Simulation summary

surface reaction CH3C(CH)NCCHN_ads → CH2C(CH)NCCHN_ads + H_ads on CoSi2(110), Co/Si termination by optB88-vdW//rev-vdW-DF2 (remark: not checked against measurements) → ΔE_rxn (species adsorbed separately) 0.47 eV
a-InZnO (In:Zn = 1:1), Zn atom (bonded to 4 O; 1.99 Å from the defect) at an O vacancy (charge +2; the missing O was bonded to 1 In and 2 Zn; nearest metals Zn at 2.0 Å, Zn at 2.1 Å, In at 2.2 Å, Zn at 3.4 Å and Zn at 3.6 Å) by r²SCAN (remark: such values missed their lab check; a learned potential made the glass) → electric quadrupole interaction constant C_Q(⁶⁷Zn) 13.3 MHz, asymmetry parameter of the nuclear quadrupole interaction 0.51
AlGa3P4 (space group P-43m), point defect O_P, ordered alloy by r²SCAN → unpaired-spin count for q = +1 0.0, unpaired-spin count for q = 0 1, unpaired-spin count for q = -1 0.0
β-gallia (space group C2/m), Al_Ga–Li_Ga pair, -2 charge state, on the gallium site with 6 oxygen neighbors between 1.94 and 2.07 Å by r²SCAN (remark: such values missed their lab check, which had only other elements) → initial-state chemical shift of the gallium 2p binding energy for one atom 2.7 Å from the centre of the defect, referenced to the perfect lattice -0.88 eV, initial-state chemical shift of the gallium 2p binding energy for one atom 2.8 Å from the centre of the defect, referenced to the perfect lattice -0.90 eV, initial-state chemical shift of the gallium 2p binding energy for one atom 4.1 Å from the centre of the defect, referenced to the perfect lattice -0.57 eV, Ga 2p binding energy shift from the defect-free crystal in the initial-state approximation, for one atom 4.5 Å from the defect centre (lower value of 2 site types at this distance) -0.94 eV, initial-state ΔE_B(Ga 2p) w.r.t. perfect crystal (one atom at r = 4.5 Å from defect center, higher-valued of 2 site types at this r) -0.51 eV
Si-doped MgZnO2 (Pmc2₁), 12.5% Si_Mg, 2.6×10²¹ cm⁻³, ordered-alloy model without spin-orbit coupling, periodic arrangement of neutral dopant atoms, undoped bulk r2SCAN cell dimensions by HSE06 on r2SCAN geometries (remark: not checked against measurements) → ΔE_V on doping (host-core aligned) -0.201 eV, Bloch character retained by the valence band edge 80 %, VBM weight on Si 0.2 %, dopant-induced CB edge shift (host-core reference) -0.741 eV, CBM spectral weight 94 %, CBM weight on Si 2.3 %
a single Rh adatom on Re(0001) by r2SCAN+rVV10 (remark: this method missed its lab check on metal adatoms) → ΔE_ads from the free atom (negative = exothermic) -5.378 eV
Ru(CH2CHCHCH2)(PhEt) adsorbed on Ru(0001) precovered with 5.0 O per nm², 1.59 nm² cell, PhEt: ethylbenzene by rev-vdW-DF2 (remark: this method missed its lab check on clean surfaces; a pose with a barely broken bond is lower; an adsorbed state may be short-lived; a bond is so stretched that an adsorbate may be little more than its pieces) → change in E_ads with respect to the pristine surface (positive = less strongly bound) 0.89 eV
Si–C bond cleavage in the SiC or SiCO cluster model SiF3-C(SiH3)3 by F⁻ in aqueous solution, 3 extra explicit H2O, [etchant] = 1 M, associative pathway by ωB97M-V/C-PCM//B3LYP-D4 (remark: this method missed its lab check; no saddle was found, so a constrained structure stands in for it; in ωB97M-V/SMD it lies below a neighboring minimum, so is no barrier from that side) → Gibbs free energy change at 25 °C from the separated reactants to transition state 1 (Si-F bond-forming step) 45.1 kJ mol⁻¹
the reactant complex of the gas-phase oxidative addition Ru(CH2CHCH2)2 + H2O → RuH(CH2CHCH2)2(OH), singlet by ωB97X-D3(BJ) → entropy relative to the separated reactants at 298 K and 1 bar -139.5 J/(mol K), net charge of the first reactant fragment from Hirshfeld population analysis -0.17 e
amorphous In-Ga-Zn-O (In:Ga:Zn = 4:1:1), O atom (bonded to 2 In and 1 Ga; to 3 In and 1 Ga without the defect; 2.63 Å from the defect) at interstitial H (charge -1; as a hydroxyl; nearest metals In at 2.6 Å, In at 2.7 Å, In at 2.8 Å, Zn at 3.2 Å and In at 3.2 Å) by r²SCAN (remark: such values missed their lab check; a learned potential made the glass; it may ionize in a larger cell; metals trap two of the electrons, and in HSE06 such forms are almost never as stable as charge +1) → oxygen-17 quadrupolar coupling C_Q 4.19 MHz, asymmetry parameter of the nuclear quadrupole interaction 0.54
reactant complex of the gas-phase oxidative addition Rh(hfac)(CO) + CH3OH → RhH(CH3O)(hfac)(CO), singlet; hfac: hexafluoroacetylacetonate by ωB97X-D3(BJ) → oxygen–hydrogen distance for the bond that the reaction cleaves 0.97 Å, O-H Mayer bond order (bond broken by the reaction) 0.94, d(Rh–O) for the bond formed by the reaction 2.11 Å, Mayer bond order for the rhodium–oxygen bond established in the course of the reaction 0.38, d(Rh–H) for the bond formed by the reaction 2.50 Å, Mayer bond order for the rhodium–hydrogen bond established in the course of the reaction 0.00
bare (110) face of InP, surface In atom (bonded to 3 P, and to F of the adsorbate; 0.3 Å below the adsorbate-free surface's top heavy atom) beside reacted ClF3 (split into Cl (on In and P), 2 × F (on In) and F (on P)), surface coverage 0.68 nm⁻² by PBEsol ΔSCF on r2SCAN+rVV10 geometries (remark: its lab check passed, but had no case like this; its calibration, in a metal, may not carry over; other products may be lower) → In 3d5/2 core-level binding energy (CLBE, from the surface's pre-adsorption vacuum level, aligned to one measured peak) 449.24 eV
α-cristobalite SiO2(101) with 4.9 single silanols per nm², band of the antisymmetric deformation of CH3 bonded to O (6 modes per cell) at the reacting site before the step O-Hf(OMe)3* + H2S → O-Hf(OMe)2(SH)* + MeOH (earlier: Hf(OMe)4 monomer binds at O-H and loses OMe as MeOH), 1.6 nm² cell by GGA-PBEsol (remark: not checked against measurements) → infrared intensity I_⊥ (per cell, field perpendicular to the surface plane) 6.4 km/mol
a-InZnO (In:Zn = 1:5), O atom (neighbours Zn at 1.88 Å (which has 4 O), Zn at 1.99 Å (5 O), Zn at 2.03 Å (5 O), Zn at 2.13 Å (5 O)), defect-free quenched configuration #4, spectral broadening 1 eV, measured ZnO peak used as the energy calibration standard by r2SCAN with a full core hole (remark: not checked against measurements; a learned potential made the glass) → absolute height of the 1st of 3 peaks in the oxygen K-edge absorption spectrum 0.91 Mb, O K-edge XANES peak height (absolute cross section, 2nd of 3 peaks) 0.69 Mb, absolute height of the 3rd of 3 oxygen K-edge absorption peaks 0.69 Mb
a-InGaO (In:Ga = 1:2), Ga atom (bonded to 4 O and 1 H; to 4 O without the defect; 1.89 Å from the defect) at interstitial H (charge -1; as H on metal; nearest metals Ga at 1.5 Å, Ga at 1.9 Å, Ga at 2.8 Å, In at 3.0 Å and Ga at 3.1 Å) by HSE06 on r2SCAN geometries (remark: such values missed their lab check; a learned potential made the glass; usually not the lowest form at this charge) → NQCC C_Q for Ga-71 19.7 MHz
HCOO adsorbed on a (111) iridium surface already carrying 1.9 acetylacetonate groups per square nanometer, 1.61 nm² cell, acac: acetylacetonate by rev-vdW-DF2 → shortest interfacial O–Ir bond, adsorbate O to surface Ir 2.12 Å, r_max(O–C), adsorbate-internal bonds 1.27 Å, C-H bond length of the adsorbed species 1.11 Å
orthorhombic yttrium trifluoride, point defect Br_F, 4c site, 3 Y and 8 F neighbors at an average distance of 2.63 Å by DD-RSH-CAM → r_min(Br–Y), charge state q = 0 2.61 Å, off-centre displacement of the Br atom at charge 0 0.17 Å, r_min(Br–Y), charge state q = -2 2.67 Å, off-centre displacement of the Br atom at charge -2 0.29 Å, r_min(Br–Y), charge state q = -3 2.66 Å, off-centre displacement of the Br atom at charge -3 0.30 Å
amorphous In-Ga-Zn-O (In:Ga:Zn = 5:1:6), Zn atom (bonded to 4 O; 3.27 Å from the defect) at an O vacancy holding one H (charge +1; as H on metal; the missing O was bonded to 1 In and 2 Zn; nearest metals Zn at 1.9 Å, Zn at 2.0 Å, In at 2.3 Å, Zn at 2.8 Å and Zn at 3.1 Å) by LAK on r2SCAN geometries (remark: such values missed their lab check; a learned potential made the glass; includes a lasting rearrangement of the glass) → electric quadrupole interaction constant C_Q(⁶⁷Zn) 26.6 MHz
CH3NH2 on Si/Ti-terminated Ti5Si3(0001) by r2SCAN+rVV10//rev-vdW-DF2 (remark: the same calculation in rev-vdW-DF2 missed its lab check on binding energies; run without spin, with rev-vdW-DF2's change with spin added; the program warned about an electronic state) → harmonic ΔG_ads at 200 °C, 10 Pa -0.28 eV, harmonic ΔG_ads at 300 °C, 10 Pa -0.04 eV, harmonic ΔG_ads at 400 °C, 10 Pa 0.20 eV
atomic O adsorbed on Rh(211) precovered with 1.7 acac per nm², 1.78 nm² cell, acac: acetylacetonate by rev-vdW-DF2 → shortest interfacial O–Rh bond, adsorbate O to surface Rh 1.88 Å
antiferrodistortive strontium titanium oxide, point defect Os_Ti, charge 0, spin 1, about C1 symmetry, nucleus: O with 1 Os at 1.93 Å, 1 Ti at 2.04 Å and 2 Sr at 2.68 Å, 1.93 Å from the atom with the most spin by HSE06 (remark: some of the distortion may be the host's own) → principal component of A(¹⁷O) with the smallest absolute value 9.04 MHz, principal component of A(¹⁷O) with the second-largest magnitude -11.1 MHz, largest-magnitude principal value of the ¹⁷O hyperfine tensor -12.1 MHz, core contribution to the ¹⁷O Fermi contact term 10.3 MHz
amorphous HfO2 with a surface fluorine density of 6.7 nm⁻², F atom (bonded to Cl; F-Cl 1.70 Å) of intact adsorbed ClF3, surface coverage 0.84 nm⁻² by HSE06 ΔSCF on r2SCAN+rVV10 geometries (remark: its lab check passed, but had no case like this; one small patch, and a learned potential made the glass; the surface is metastable, as it has a lower form; partly dissociated, with a bond stretched by over 18%; at best metastable, as a reacted form is lower; less sure, as electrons probably drifted into a level that the hole pulls down) → F 1s core-level binding energy (CLBE, from the surface's pre-adsorption vacuum level, aligned to one measured peak) 690.53 eV
TiTaN2 (space group I41/amd), O trapped at a vacancy of Ti, O next to 1 Ti and 2 Ta and 3 N, including the vacancy's formation, O taken from O2 gas, removed Ti referred to the pure element by PBEsol on rescaled r2SCAN geometries (remark: not checked against measurements; the real crystal is probably full of vacancies, unlike this ideal one) → E_sol (no ZPE) 2.23 eV, energy of dissolution (r2SCAN ZPVE included) 2.30 eV
bare Cu(110), reaction AlMe3 → AlMe2* + Me* (dissociative adsorption), 1.08 nm² cell by r2SCAN+rVV10 → change in activation energy on including ZPE, with the adsorbed state as the initial state -0.01 eV, difference in zero-point energy between the transition state and the separated reactants 0.01 eV, ZPE correction to the adsorption energy of the unreacted adsorbed state 0.02 eV, ZPE(product) − ZPE(separated reactants) 0.00 eV
bare diamond(100), with symmetric dimers (2×1), etch step XeF2(g) → F (on 1 C) + XeF (on 1 C) (XeF2 breaking its Xe-F bond), 1.01 nm² cell by transition-state theory on r2SCAN+rVV10 (remark: not checked against measurements; r2SCAN+rVV10's magnetism here may be an artefact) → log₁₀ of the barrier-crossing rate (s⁻¹ per free site) from the gas phase at 600 °C and 1 Torr 4.3, log₁₀[k(25 °C)/s⁻¹] for reaction from the adsorbed complex 11.1, log₁₀[k(250 °C)/s⁻¹] for reaction from the adsorbed complex 11.9, log₁₀[k(600 °C)/s⁻¹] for reaction from the adsorbed complex 12.3
O vacancy decorated with 2 H atoms near the amorphous La2O3/amorphous HfO2 interface, depth in a-HfO2 = 0.5 Å, relative to interface 1 by HSE06 (remark: one site in one model; the passivant doesn't stay bonded at the defect; its depth differs with its charge; this method missed its lab check) → a_iso (177Hf, atom with the most spin, q = +3) 198.8 MHz
gas-phase reaction RuOF4 + H2O2 → RuO(OOH)F3 + HF by ωB97X-D3(BJ) → entropy of activation at 298 K with respect to the free reactants (singlet channel, 1 bar standard state) -168.4 J/(mol K), zero-point energy correction to the activation enthalpy from separated reactants (singlet pathway) -2.4 kJ mol⁻¹
Pt(111) (clean surface), reacted AsH3 (split into As (on Pt) and 3 × H (on Pt)), surface coverage 0.94 nm⁻² by r2SCAN on r2SCAN+rVV10 geometries (remark: other products may be lower) → Φ (with adsorbate) 5.38 eV
gaseous SiBr3I, name: tribromoiodosilane by G0W0@ωB97X-D3(BJ)//ωB97X-D3(BJ) (remark: not checked against measurements) → binding energy of occupied level 8, counted from the highest, with levels of like energy grouped 21.9 eV, binding energy of occupied level 9, counted from the highest, with levels of like energy grouped 24.6 eV, binding energy of occupied level 10, counted from the highest, with levels of like energy grouped 25.5 eV
aqueous cleavage of the Si-O bond of Si(OH)-O at a corner of the cube Si8O12, whose other corners bear H (a cluster model of SiO2) by HF with H3O⁺, associative route in 1 M pre-associated etchant with 3 extra explicit solvent waters by ωB97M-V/C-PCM//B3LYP-D4 (remark: this method missed its lab check) → reactant-complex free energy at 25 °C, referenced to the free reactants 31.4 kJ mol⁻¹, Gibbs energy of activation for TS1 measured from the separated reactants (Si-F formation and H transfer, 25 °C) 85.8 kJ mol⁻¹, Gibbs free energy change for forming the intermediate adduct from the separated reactants at 25 °C 80.4 kJ mol⁻¹, relative Gibbs energy of the post-reaction complex (25 °C, separated reactants as zero) 7.8 kJ mol⁻¹
h-boron nitride, Si_B–V_N pair, expt. lattice, Q = +2 by r²SCAN (remark: such values missed their lab check) → average change in nitrogen 1s binding energy from its perfect-crystal value for 2 atoms 2.1 Å from the defect center (initial-state approximation) 1.82 eV, initial-state chemical shift of the nitrogen 1s binding energy for one atom 2.5 Å from the centre of the defect, referenced to the perfect lattice 3.47 eV, average change in nitrogen 1s binding energy from its perfect-crystal value for 2 atoms 2.6 Å from the defect center (initial-state approximation) 2.43 eV, average change in nitrogen 1s binding energy from its perfect-crystal value for 2 atoms 3.0 Å from the defect center (initial-state approximation) 2.37 eV
a-GaZnO (Ga:Zn = 1:5), O atom (bonded to 4 Zn at 1.96 to 2.03 Å) (the 2nd highest in coupling of 3 such), pristine, quenched model 7 by r2SCAN with semicore states (remark: such values missed their lab check; a learned potential made the glass) → oxygen-17 quadrupolar coupling C_Q -2.30 MHz